formula, space group, case, functional, remark, result, observed
BaSr2Y6O12, #174, -, "r²SCAN, Reuss's bound at 300 K", -, Reuss bulk modulus at 300 K by r2SCAN 116.6 GPa, -
CaFe2O4, Pnma, -, r²SCAN+U, -, magnetic moment 0.00 μB/atom, -
TaMo2O6, #136, -, HSE06, -, computed band gap 0.91 eV, -
YTaCo4B4, P4/mmm, -, "Eliashberg theory (on r²SCAN's linear response, with PBEsol's spin-orbit correction)", -, "Sommerfeld coefficient γ in r2SCAN, with any correction for spin-orbit coupling 14.81 mJ/(mol K²); superconducting temperature by anisotropic Eliashberg theory in r2SCAN, with any correction for spin-orbit coupling 0.2 K; electron-phonon coupling λ in r2SCAN, with any correction for spin-orbit coupling 0.36; superconducting temperature by isotropic Eliashberg theory in r2SCAN, with any correction for spin-orbit coupling 0.1 K; London penetration depth without defects in r2SCAN, with any correction for spin-orbit coupling 60 nm; coherence length without defects in r2SCAN, with any correction for spin-orbit coupling 2454 nm", -
2H-cuprous aluminate, -, -, r²SCAN+U, -, formation energy -2.38 eV/atom, -
half-Heusler MnNiSb, -, -, r²SCAN, -, density 7.64 g/cm³; energy above competing phases -119 meV/atom; cohesive energy 3.84 eV/atom; states at Fermi level 0.29 per eV per atom, "density = 7530 kg/m³, or 7.53 g/cm³ (C1_b half-Heusler)"
Ga4V2O9, #12, -, r²SCAN+U, -, magnetic moment 0.00 μB/atom, -
NiRhB, #12, -, "r²SCAN, with independent particles", -, film's extinction coefficient k at 365 nm 2.39; film's refractive index n at 365 nm 2.56, -
TiGaSi, Cmcm, -, r²SCAN, -, volume 14.9 Å³/atom, -
Zr2CAs, P63/mmc, -, the RPA on the rivals' mixture (on r²SCAN's orbitals), -, energy above the rivals' mixture by the RPA 15 meV per atom, -
HfVO4, P2/c, temperature: 300, Boltzmann equation in the hybrid HSE06, without scattering by spins, mean lattice thermal conductivity in HSE06 at 300 K 8.2 W/(m K); lattice thermal conductivity in its worst direction at 300 K by the Boltzmann equation in HSE06 6.05 W/(m K); ratio of the best direction's lattice thermal conductivity to the worst's at 300 K by the Boltzmann equation in HSE06 1.58, -
Bi2GeO5, #36, -, "r²SCAN+rVV10 with the gap of HSE06, with independent particles", -, film's extinction coefficient k at 633 nm 0.00; film's refractive index n at 633 nm 2.23, -